ThB12 (thorium dodecaboride) (Fm-3m, no. 225), (0 0 1) facet, 3.8 Å thick film by r2SCAN+SOC (remark: doubtful: it includes the strain energy of another functional's geometry) -> surface formation energy 3.39 J m⁻²
Sr2N (distrontium nitride) (R-3m, no. 166), (11-20) facet, 9.5 Å thick film by PET-MAD-S 1.6 (machine-learned potential) -> surface formation energy 0.64 J m⁻²
Ru2Si2Y (I4/mmm, no. 139), (1 0 0) facet, 8.3 Å thick film by r2SCAN (remark: doubtful: it includes the strain energy of another functional's geometry) -> surface formation energy 2.40 J m⁻²
CaCdGeP2 (P6_3mc, no. 186), (11-20) facet, 4.0 Å thick film by r2SCAN (remark: doubtful: it includes the strain energy of another functional's geometry) -> surface formation energy 0.62 J m⁻²